trigonal VSi4C5 (space group P3m1) was studied in PET-OMat-S (machine-learned potential) (remark: without LO-TO splitting), where its highest optical phonon frequency at Γ equals 859 1/cm.
Within SevenNet-0+D3(BJ) (machine-learned potential), Ti2S4Br3Cl (space group P1) (remark: without LO-TO splitting) is found to have a highest optical phonon frequency at Γ of 565 1/cm.
monoclinic Cu2Te2S (space group C2/m) (fixed Ag2Te2S cell) was studied in PBEsol (remark: doubtful: a control may not isolate what it is meant to, or may not be quite as described; without LO-TO splitting), where its highest optical phonon frequency at Γ equals 234 1/cm.
Within BEEF-vdW, cooperite (PtS) (under uniaxial strain of -0.5% in the [100] direction) (remark: without LO-TO splitting) is found to have a highest optical phonon frequency at Γ of 439 1/cm.
Within PBEsol, orthorhombic ordered Ba0.5Ca0.5BiO2I (space group Amm2) (+3% biaxial strain in (001), no Poisson relaxation) (remark: without LO-TO splitting) is found to have a highest optical phonon frequency at Γ of 496 1/cm.
Within r2SCAN+rVV10, HfZrPtSe6 (space group P3m1) (-1% biaxial strain in the (0001) plane) (remark: without LO-TO splitting) is found to have a highest optical phonon frequency at Γ of 273 1/cm.
Measurements on unstrained SnO2 (rutile, P42/mnm) find a highest zone-centre phonon of 782 cm⁻¹ (single crystal, B2g). Within PBEsol, α-PbO2-type SnO2 ((001) plane strained biaxially by +2.4%) (remark: without LO-TO splitting) is found to have a highest optical phonon frequency at Γ of 680 1/cm.
Within PBEsol, cubic Cu2Si (space group Fm-3m) (remark: without LO-TO splitting) is found to have a highest optical phonon frequency at Γ of 338 1/cm.